Simulation summary

* cubic GaAs, O dopant on an As site: r2SCAN Q_Bader(O), q = +1 -1.27 e, Q_Bader(O), q = 0 -1.27 e, Q_Bader(O), q = -1 -1.30 e